First-principles data

[LAK + Boltzmann transport with a constant mean free path] LaRuSi3 (I4mm, tetragonal), cell and coordinates from the r²SCAN meta-GGA (remark: not checked against measurements): transverse orbital magnetoresistance Δρ/ρ (averaged over three axes, with field times mean free path at 100 T nm) = 0.52 %, transverse orbital magnetoresistance Δρ/ρ (averaged over three axes, with field times mean free path at 1000 T nm) = 22 %, longitudinal orbital magnetoresistance Δρ/ρ (averaged over three axes, with field times mean free path at 100 T nm) = 0.13 %, longitudinal orbital magnetoresistance Δρ/ρ (averaged over three axes, with field times mean free path at 1000 T nm) = 4.7 %
[r2SCAN + Boltzmann transport with a constant mean free path] A15 V3Co, cell and coordinates from the r²SCAN meta-GGA (remark: not checked against measurements): transverse orbital magnetoresistance Δρ/ρ (averaged over three axes, with field times mean free path at 100 T nm) = 0.82 %, transverse orbital magnetoresistance Δρ/ρ (averaged over three axes, with field times mean free path at 1000 T nm) = 26 %, longitudinal orbital magnetoresistance Δρ/ρ (averaged over three axes, with field times mean free path at 100 T nm) = 0.36 %, longitudinal orbital magnetoresistance Δρ/ρ (averaged over three axes, with field times mean free path at 1000 T nm) = 4.0 %
[r2SCAN with spin–orbit coupling + Boltzmann transport with a constant mean free path] LiLaBi2 (P4/nmm), r2SCAN structure (remark: not checked against measurements; without dispersion, so weakly bound layers or chains may lie too far apart): transverse orbital magnetoresistance Δρ/ρ (averaged over three axes, with field times mean free path at 100 T nm) = 6.4 %, transverse orbital magnetoresistance Δρ/ρ (averaged over three axes, with field times mean free path at 1000 T nm) = 110 %, longitudinal orbital magnetoresistance Δρ/ρ (averaged over three axes, with field times mean free path at 100 T nm) = 4.3 %, longitudinal orbital magnetoresistance Δρ/ρ (averaged over three axes, with field times mean free path at 1000 T nm) = 47 %
[r2SCAN with spin–orbit coupling + Boltzmann transport with a constant mean free path] MoTe2 (P21/m), r2SCAN structure, axes b < a < c (remark: not checked against measurements; without dispersion, so weakly bound layers or chains may lie too far apart; its Fermi surface is small, so slight doping could change this greatly): transverse orbital magnetoresistance Δρ/ρ (averaged over three axes, with field times mean free path at 100 T nm) = 4.3 %, transverse orbital magnetoresistance Δρ/ρ (averaged over three axes, with field times mean free path at 1000 T nm) = 160 %, longitudinal orbital magnetoresistance Δρ/ρ (averaged over three axes, with field times mean free path at 100 T nm) = 1.4 %, longitudinal orbital magnetoresistance Δρ/ρ (averaged over three axes, with field times mean free path at 1000 T nm) = 20 %
[r2SCAN + Boltzmann transport with a constant mean free path] LuPdGa (Pnma, orthorhombic), crystal structure from r2SCAN, cell edges b, a, c in order of increasing length (remark: not checked against measurements): transverse orbital magnetoresistance Δρ/ρ (averaged over three axes, with field times mean free path at 100 T nm) = 2.4 %, transverse orbital magnetoresistance Δρ/ρ (averaged over three axes, with field times mean free path at 1000 T nm) = 51 %, longitudinal orbital magnetoresistance Δρ/ρ (averaged over three axes, with field times mean free path at 100 T nm) = 1.2 %, longitudinal orbital magnetoresistance Δρ/ρ (averaged over three axes, with field times mean free path at 1000 T nm) = 20 %
[LAK + Boltzmann transport with a constant mean free path] Na3AgIn2 (Fd-3m, cubic), cell and coordinates from the r²SCAN meta-GGA (remark: not checked against measurements): transverse orbital magnetoresistance Δρ/ρ (averaged over three axes, with field times mean free path at 100 T nm) = 5.2 %, transverse orbital magnetoresistance Δρ/ρ (averaged over three axes, with field times mean free path at 1000 T nm) = 76 %, longitudinal orbital magnetoresistance Δρ/ρ (averaged over three axes, with field times mean free path at 100 T nm) = 2.8 %, longitudinal orbital magnetoresistance Δρ/ρ (averaged over three axes, with field times mean free path at 1000 T nm) = 31 %
[r2SCAN with spin–orbit coupling + Boltzmann transport with a constant mean free path] YVB4 (Pbam, orthorhombic), structure optimized with r2SCAN, axes chosen so that b > a > c (remark: not checked against measurements): transverse orbital magnetoresistance Δρ/ρ (averaged over three axes, with field times mean free path at 100 T nm) = 3.7 %, transverse orbital magnetoresistance Δρ/ρ (averaged over three axes, with field times mean free path at 1000 T nm) = 110 %, longitudinal orbital magnetoresistance Δρ/ρ (averaged over three axes, with field times mean free path at 100 T nm) = 1.5 %, longitudinal orbital magnetoresistance Δρ/ρ (averaged over three axes, with field times mean free path at 1000 T nm) = 22 %
[r2SCAN + Boltzmann transport with a constant mean free path] Cu2SnTe3 (Imm2, orthorhombic), r2SCAN-relaxed structure, a < c < b (remark: not checked against measurements; without dispersion, so weakly bound layers or chains may lie too far apart; its Fermi surface is small, so slight doping could change this greatly; it has a gap, or nearly one, in some functional, so may be no metal): transverse orbital magnetoresistance Δρ/ρ (averaged over three axes, with field times mean free path at 100 T nm) = 3.7 %, transverse orbital magnetoresistance Δρ/ρ (averaged over three axes, with field times mean free path at 1000 T nm) = 160 %, longitudinal orbital magnetoresistance Δρ/ρ (averaged over three axes, with field times mean free path at 100 T nm) = 0.79 %, longitudinal orbital magnetoresistance Δρ/ρ (averaged over three axes, with field times mean free path at 1000 T nm) = 10 %
[PBEsol + Boltzmann transport with a constant mean free path] Ba2Cu3P4 (Ibam), r2SCAN structure, axes c < a < b (remark: not checked against measurements): transverse orbital magnetoresistance Δρ/ρ (averaged over three axes, with field times mean free path at 100 T nm) = 1.2 %, transverse orbital magnetoresistance Δρ/ρ (averaged over three axes, with field times mean free path at 1000 T nm) = 28 %, longitudinal orbital magnetoresistance Δρ/ρ (averaged over three axes, with field times mean free path at 100 T nm) = 0.38 %, longitudinal orbital magnetoresistance Δρ/ρ (averaged over three axes, with field times mean free path at 1000 T nm) = 10 %
[PBEsol + Boltzmann transport with a constant mean free path] NbGe2 (P6222), r2SCAN structure (remark: not checked against measurements): transverse orbital magnetoresistance Δρ/ρ (averaged over three axes, with field times mean free path at 100 T nm) = 1.3 %, transverse orbital magnetoresistance Δρ/ρ (averaged over three axes, with field times mean free path at 1000 T nm) = 41 %, longitudinal orbital magnetoresistance Δρ/ρ (averaged over three axes, with field times mean free path at 100 T nm) = 0.62 %, longitudinal orbital magnetoresistance Δρ/ρ (averaged over three axes, with field times mean free path at 1000 T nm) = 19 %
[r2SCAN + Boltzmann transport with a constant mean free path] Cs5Cd2Tl11 (Amm2, orthorhombic), r2SCAN-relaxed structure, a < c < b (remark: not checked against measurements): transverse orbital magnetoresistance Δρ/ρ (averaged over three axes, with field times mean free path at 100 T nm) = 4.7 %, transverse orbital magnetoresistance Δρ/ρ (averaged over three axes, with field times mean free path at 1000 T nm) = 95 %, longitudinal orbital magnetoresistance Δρ/ρ (averaged over three axes, with field times mean free path at 100 T nm) = 2.8 %, longitudinal orbital magnetoresistance Δρ/ρ (averaged over three axes, with field times mean free path at 1000 T nm) = 31 %
[LAK + Boltzmann transport with a constant mean free path] skutterudite LaOs4Sb12, cell and coordinates from the r²SCAN meta-GGA (remark: not checked against measurements): transverse orbital magnetoresistance Δρ/ρ (averaged over three axes, with field times mean free path at 100 T nm) = 3.0 %, transverse orbital magnetoresistance Δρ/ρ (averaged over three axes, with field times mean free path at 1000 T nm) = 58 %, longitudinal orbital magnetoresistance Δρ/ρ (averaged over three axes, with field times mean free path at 100 T nm) = 1.2 %, longitudinal orbital magnetoresistance Δρ/ρ (averaged over three axes, with field times mean free path at 1000 T nm) = 18 %
[r2SCAN + Boltzmann transport with a constant mean free path] BaAs3 (C2/m, monoclinic), crystal structure from r²SCAN, lattice constants ordered c < b < a (remark: not checked against measurements; without dispersion, so weakly bound layers or chains may lie too far apart; its Fermi surface is small, so slight doping could change this greatly; it has a gap, or nearly one, in some functional, so may be no metal): transverse orbital magnetoresistance Δρ/ρ (averaged over three axes, with field times mean free path at 100 T nm) = 5.3 %, transverse orbital magnetoresistance Δρ/ρ (averaged over three axes, with field times mean free path at 1000 T nm) = 260 %, longitudinal orbital magnetoresistance Δρ/ρ (averaged over three axes, with field times mean free path at 100 T nm) = 0.83 %, longitudinal orbital magnetoresistance Δρ/ρ (averaged over three axes, with field times mean free path at 1000 T nm) = 7.0 %
[LAK + Boltzmann transport with a constant mean free path] cubic tantalum nitride, cell and coordinates from the r²SCAN meta-GGA (remark: not checked against measurements; the lattice has imaginary phonons at 295 K in one or more functionals): transverse orbital magnetoresistance Δρ/ρ (averaged over three axes, with field times mean free path at 100 T nm) = 1.6 %, transverse orbital magnetoresistance Δρ/ρ (averaged over three axes, with field times mean free path at 1000 T nm) = 27 %, longitudinal orbital magnetoresistance Δρ/ρ (averaged over three axes, with field times mean free path at 100 T nm) = 0.35 %, longitudinal orbital magnetoresistance Δρ/ρ (averaged over three axes, with field times mean free path at 1000 T nm) = 6.3 %
[r2SCAN + Boltzmann transport with a constant mean free path] BaPd2Bi2 (P2_1/m, monoclinic), crystal structure from r2SCAN, cell edges b, a, c in order of increasing length (remark: not checked against measurements; without dispersion, so weakly bound layers or chains may lie too far apart): transverse orbital magnetoresistance Δρ/ρ (averaged over three axes, with field times mean free path at 100 T nm) = 3.3 %, transverse orbital magnetoresistance Δρ/ρ (averaged over three axes, with field times mean free path at 1000 T nm) = 64 %, longitudinal orbital magnetoresistance Δρ/ρ (averaged over three axes, with field times mean free path at 100 T nm) = 1.7 %, longitudinal orbital magnetoresistance Δρ/ρ (averaged over three axes, with field times mean free path at 1000 T nm) = 22 %
[r2SCAN + Boltzmann transport with a constant mean free path] LuAu2 (I4/mmm, tetragonal), cell and coordinates from the r²SCAN meta-GGA (remark: not checked against measurements): transverse orbital magnetoresistance Δρ/ρ (averaged over three axes, with field times mean free path at 100 T nm) = 0.53 %, transverse orbital magnetoresistance Δρ/ρ (averaged over three axes, with field times mean free path at 1000 T nm) = 19 %, longitudinal orbital magnetoresistance Δρ/ρ (averaged over three axes, with field times mean free path at 100 T nm) = 0.26 %, longitudinal orbital magnetoresistance Δρ/ρ (averaged over three axes, with field times mean free path at 1000 T nm) = 11 %
[LAK + Boltzmann transport with a constant mean free path] MgCu2-type SrAl2 (Fd-3m), r2SCAN structure (remark: not checked against measurements): transverse orbital magnetoresistance Δρ/ρ (averaged over three axes, with field times mean free path at 100 T nm) = 1.3 %, transverse orbital magnetoresistance Δρ/ρ (averaged over three axes, with field times mean free path at 1000 T nm) = 43 %, longitudinal orbital magnetoresistance Δρ/ρ (averaged over three axes, with field times mean free path at 100 T nm) = 0.46 %, longitudinal orbital magnetoresistance Δρ/ρ (averaged over three axes, with field times mean free path at 1000 T nm) = 9.2 %
[PBEsol + Boltzmann transport with a constant mean free path] CsCl-type LuPd, cell and coordinates from the r²SCAN meta-GGA (remark: not checked against measurements): transverse orbital magnetoresistance Δρ/ρ (averaged over three axes, with field times mean free path at 100 T nm) = 0.53 %, transverse orbital magnetoresistance Δρ/ρ (averaged over three axes, with field times mean free path at 1000 T nm) = 14 %, longitudinal orbital magnetoresistance Δρ/ρ (averaged over three axes, with field times mean free path at 100 T nm) = 0.44 %, longitudinal orbital magnetoresistance Δρ/ρ (averaged over three axes, with field times mean free path at 1000 T nm) = 9.5 %
[PBEsol + Boltzmann transport with a constant mean free path] AlB2-type BaGa2 (P6/mmm, hexagonal), cell and coordinates from the r²SCAN meta-GGA (remark: not checked against measurements): transverse orbital magnetoresistance Δρ/ρ (averaged over three axes, with field times mean free path at 100 T nm) = 1.1 %, transverse orbital magnetoresistance Δρ/ρ (averaged over three axes, with field times mean free path at 1000 T nm) = 30 %, longitudinal orbital magnetoresistance Δρ/ρ (averaged over three axes, with field times mean free path at 100 T nm) = 0.34 %, longitudinal orbital magnetoresistance Δρ/ρ (averaged over three axes, with field times mean free path at 1000 T nm) = 12 %
[LAK + Boltzmann transport with a constant mean free path] MAX-phase Ti2GaN, cell and coordinates from the r²SCAN meta-GGA (remark: not checked against measurements): transverse orbital magnetoresistance Δρ/ρ (averaged over three axes, with field times mean free path at 100 T nm) = 1.3 %, transverse orbital magnetoresistance Δρ/ρ (averaged over three axes, with field times mean free path at 1000 T nm) = 36 %, longitudinal orbital magnetoresistance Δρ/ρ (averaged over three axes, with field times mean free path at 100 T nm) = 0.45 %, longitudinal orbital magnetoresistance Δρ/ρ (averaged over three axes, with field times mean free path at 1000 T nm) = 10 %
[r2SCAN with spin–orbit coupling + Boltzmann transport with a constant mean free path] SrPtGe (P213), r2SCAN structure (remark: not checked against measurements): transverse orbital magnetoresistance Δρ/ρ (averaged over three axes, with field times mean free path at 100 T nm) = 1.2 %, transverse orbital magnetoresistance Δρ/ρ (averaged over three axes, with field times mean free path at 1000 T nm) = 45 %, longitudinal orbital magnetoresistance Δρ/ρ (averaged over three axes, with field times mean free path at 100 T nm) = 0.43 %, longitudinal orbital magnetoresistance Δρ/ρ (averaged over three axes, with field times mean free path at 1000 T nm) = 6.5 %
[r2SCAN + Boltzmann transport with a constant mean free path] CsHg (P-1, triclinic), structure optimized with r2SCAN, axes chosen so that c > b > a (remark: not checked against measurements): transverse orbital magnetoresistance Δρ/ρ (averaged over three axes, with field times mean free path at 100 T nm) = 2.7 %, transverse orbital magnetoresistance Δρ/ρ (averaged over three axes, with field times mean free path at 1000 T nm) = 59 %, longitudinal orbital magnetoresistance Δρ/ρ (averaged over three axes, with field times mean free path at 100 T nm) = 1.6 %, longitudinal orbital magnetoresistance Δρ/ρ (averaged over three axes, with field times mean free path at 1000 T nm) = 29 %
[LAK + Boltzmann transport with a constant mean free path] SrAg2 (Imma), r2SCAN structure, axes a < b < c (remark: not checked against measurements): transverse orbital magnetoresistance Δρ/ρ (averaged over three axes, with field times mean free path at 100 T nm) = 2.1 %, transverse orbital magnetoresistance Δρ/ρ (averaged over three axes, with field times mean free path at 1000 T nm) = 51 %, longitudinal orbital magnetoresistance Δρ/ρ (averaged over three axes, with field times mean free path at 100 T nm) = 1.2 %, longitudinal orbital magnetoresistance Δρ/ρ (averaged over three axes, with field times mean free path at 1000 T nm) = 17 %
[r2SCAN with spin–orbit coupling + Boltzmann transport with a constant mean free path] La6Pd13Zn4 (Im-3m, cubic), cell and coordinates from the r²SCAN meta-GGA (remark: not checked against measurements): transverse orbital magnetoresistance Δρ/ρ (averaged over three axes, with field times mean free path at 100 T nm) = 1.9 %, transverse orbital magnetoresistance Δρ/ρ (averaged over three axes, with field times mean free path at 1000 T nm) = 55 %, longitudinal orbital magnetoresistance Δρ/ρ (averaged over three axes, with field times mean free path at 100 T nm) = 2.0 %, longitudinal orbital magnetoresistance Δρ/ρ (averaged over three axes, with field times mean free path at 1000 T nm) = 38 %